Crystal; Space group; Case; Theory; Relative change in the (001) interplanar spacing [%]
tetragonal Ca3W2N6 (calcium tungsten nitride); I4/mmm; -1.2% biaxial strain in the (001) plane; r2SCAN; 0.936
tetragonal ordered Cs0.25Rb0.5K0.25H; P4/mmm; -1.5% biaxial strain in the (001) plane; HSE06; 0.560
tetragonal BeS (beryllium sulfide); P4_2/mnm; +3% biaxial strain in the (001) plane; r2SCAN; -1.386
tetragonal Ni2CuSn intermetallic; I4/mmm; +1% biaxial strain in the (001) plane; r2SCAN; -1.804
tetragonal BeZn3Te4 (beryllium zinc telluride); I-42m; +2% biaxial strain in the (001) plane; r2SCAN; -2.065
tetragonal Cs2SrF4 (cesium strontium fluoride); I4/mmm; +0.5% biaxial strain in the (001) plane; r2SCAN; -0.288
HfSiO4; I41/amd; +1% biaxial strain in the (001) plane; r2SCAN; -0.598
SiC; P42/mnm; -1.6% biaxial strain in the (001) plane; r2SCAN; 0.544
tetragonal B2NP; P-4m2; +2.4% biaxial strain in the (001) plane; PBEsol; -1.132
tetragonal BaNiSn3 intermetallic; I4mm; -1% biaxial strain in the (001) plane; r2SCAN; 0.718
tetragonal ordered Zr0.5Ti0.5PtSi; P-4m2; -3% biaxial strain in the (001) plane; r2SCAN; 3.546
tetragonal V3Mo5 intermetallic; P4/mmm; -1% biaxial strain in the (001) plane; r2SCAN; 0.714